Computed values

r²SCAN predicts that Rb₂NbO₃F (space group I4mm) has a calculated band gap E_g of 2.1 eV.